Simulation summary

Q: What does DFT-r2SCAN give for Sn3GaIn12 [P4/mmm]?
A: The bare Drude plasma energy is 8.74 eV, the unscreened plasma energy (minimum over polarisation directions) is 7.97 eV, the lowest-energy plasmon is 11.57 eV, the −ε1/ε2 at 633 nm is 2.0, the solar absorptance at zero transmittance is 12 % and the luminous transmittance of a 10 nm thick film is 13 %.

Q: What does DFT-r2SCAN give for PtRu6V5 [Immm]?
A: The bare Drude plasma energy is 2.73 eV, the unscreened plasma energy (minimum over polarisation directions) is 2.24 eV, the lowest-energy plasmon is 11.00 eV, the solar absorptance at zero transmittance is 34 %, the luminous transmittance of a 10 nm thick film is 8 % and the width of the energy range where the principal components of Re ε differ in sign is 0.00 eV.